C10H10Cl2 in No. 4 was studied in r2SCAN+rVV10, where its B_0 equals 12 GPa.
PdBi3 in Im-3 was studied in r2SCAN+rVV10, where its mean atomic volume equals 29.7 Å³ per atom.
Eu2SiO4(CO3) in No. 2 was studied in r2SCAN shifted to the HSE06 gap, where its RI (long-wavelength limit) equals 1.91, its clamped-ion dielectric permittivity ε(∞) equals 3.63, its refractive index n (λ = 589 nm) equals 2.01, its long-wavelength birefringence equals 0.169, its optical birefringence at 589 nm equals 0.239 and its V_d equals 7.9.
C11H11ClN2Sn in P-1 was studied in r2SCAN+rVV10, where its elastic modulus c24 equals 0.1 GPa, its elastic modulus c25 equals 1.0 GPa, its elastic modulus c26 equals -5.1 GPa, its elastic modulus c34 equals 0.9 GPa, its elastic modulus c35 equals -0.6 GPa and its elastic modulus c36 equals 0.2 GPa.
Within r2SCAN, Ta2V3Co in No. 166 is found to have a Curie temp. of 249 K, a mean-field estimate of the ordering temperature of 304 K, a T_CW of 304 K and a bandwidth of spin-wave excitations of 133 meV.
Within r2SCAN, Ta2Cr3Mn in No. 166 is found to have a mean atomic volume of 13.7 Å³ per atom.
CuIn2Ga8 in No. 123 was studied in r2SCAN, where its n(Ga 4s) per atom summed over filled states equals 1.2, its gallium 4s band centre (filled states only, Fermi level at zero) equals -5.80 eV, its n(Ga 4p) per atom summed over filled states equals 2.0 and its gallium 4p band centre (filled states only, Fermi level at zero) equals -3.87 eV.
La2FeCo in No. 160 was studied in r2SCAN+rVV10, where its mean Bader charge on lanthanum atoms equals 0.85 e, its mean Bader charge on iron atoms equals -0.62 e and its mean Bader charge on cobalt atoms equals -1.08 e.